Computed values

monoclinic O2Zr, substitutional sulfur impurity at the oxygen site (S_{O}), charge -1, spin 1/2, on the O site with 3 Zr at a mean 2.09 Å, about C1 symmetry, nucleus: Zr with 7 O at 2.07 to 2.28 Å, 3.17 Å from the atom with the most spin | HSE06 (remark: hardly checked against measurements for such a metal; much of the isotropic part may be the PAW potential's error; the isotropic part is numerically unsure by about 3 MHz; the orbital term is left out, and may be large; the isotropic part lacks core polarization) | a_iso(⁹¹Zr): 30.3 MHz
cubic AlP, substitutional cadmium impurity at the aluminum site (Cd_{Al}) | r²SCAN with HSE06 band edges + a polaron self-interaction correction (remark: may be too deep; this method missed its lab check) | acceptor level (0/−) above Ev: 0.64 eV | acceptor level (0/−) below Ec: 1.65 eV
NiCl2 adsorbed on Si-terminated NiSi2(111) precovered with 3.5 N(CH3)2 per nm², 1.15 nm² cell | rev-vdW-DF2 (remark: it may split as it lands) | shortest Ni-Si distance (adsorbate Ni, surface Si): 2.31 Å | shortest Ni-Ni bond length at the adsorbate/surface interface: 2.43 Å | shortest Cl-Si distance (adsorbate Cl, surface Si): 2.18 Å | longest Ni-Cl bond length in the adsorbate: 2.54 Å
fluorinated rutile SnO2(110), with 9.3 F per nm², reaction Sn* + 4 F* + DME(g) → Sn vacancy + SnF4(DME)(g) (DME = 1,2-dimethoxyethane) at a top Sn atom (originally bonded to 5 O and 1 F), 1.29 nm² cell | HSE06-D3(BJ)//r²SCAN+rVV10 (remark: not checked against measurements; sensitive to the slab's thickness) | ΔE_overall per atom removed: 4.37 eV
AlSb (#216), Al primary knock-on atom (PKA), individual trajectory, 144-atom cell, T = 0 K, struck atom bound to 4 Sb atoms and given 13.1 eV of kinetic energy, directed about 3° from [111] and 3° from the direction of a bonding partner, Sb atom 2.7 Å forward along the recoil axis at a lateral offset of 0.1 Å | r²SCAN molecular dynamics | PKA displacement magnitude Δr(t = 3.5 fs): 0.34 Å | PKA displacement magnitude Δr(t = 4.69 fs): 0.45 Å | PKA displacement magnitude Δr(t = 7.2 fs): 0.67 Å | PKA displacement magnitude Δr(t = 11.94 fs): 0.98 Å | PKA displacement magnitude Δr(t = 15.8 fs): 1.04 Å | PKA displacement magnitude Δr(t = 24.23 fs): 0.68 Å
reaction Ru(Me-amd)2(CO)2* → Ru(CH3NC(CH3)NCH2)(Me-amd)(CO)2* + H* on Ru(10-15) precovered with 5.9 O per nm², 1.69 nm² cell, Me-amd: N,N'-dimethylacetamidinate | RPBE//rev-vdW-DF2 (remark: the layer rearranges into a higher form than its reference, and a lower one may exist; the search may have missed a lower arrangement of the layer; the reactant is unbound in this method, so this means little) | Ea from the adsorbed reactant: 1.04 eV
amorphous In-Ga-Zn oxide (In:Ga:Zn = 1:4:1), Zn atom (neighbours O at 1.88, 1.93, 2.04 and 2.09 Å; nearest metal Ga at 2.93 Å; 2.67 Å from the defect) at an O vacancy (charge +2; the missing O was bonded to 2 Ga and 1 Zn; nearest metals Ga at 2.0 Å, Ga at 2.3 Å, Ga at 2.6 Å, Zn at 2.7 Å and In at 3.4 Å) | LAK ΔSCF on r²SCAN geometries (remark: not checked against measurements; a learned potential made the glass; includes a lasting rearrangement of the glass; without the cell's charged background, about 0.2 eV higher per unit of positive charge) | ΔEB(Zn 2p) with respect to the pristine-film Zn average: 0.21 eV
an O vacancy near the interface of amorphous ZrO2 on amorphous Al2O3, 5.2 Å into the amorphous Al2O3 from interface 1, at a site bonded to 3 Al | HSE06 (remark: one site in one model) | M_tot (spin) for charge state +2: 0.00 μB | d(Al–Al), shortest across the vacancy in the +2 charge state: 3.64 Å